GGA-PBEsol predicts that a neutral vacancy on the Ca sublattice in CaNiSi₃ (#107) (supercell size: 25 atoms) has a density of states within about 0.4 eV of the Fermi level of 0.317 states/eV per atom.